Within HSE, Rb$_2$TlIBr$_2$ (P$\bar{3}$m1, No. 164) is found to have a calculated smallest valence-to-conduction band separation at the same k-point of 3.97 eV. pyroxene-type BiGaO$_3$ was studied in HSE, where its calculated smallest valence-to-conduction band separation at the same k-point equals 3.17 eV.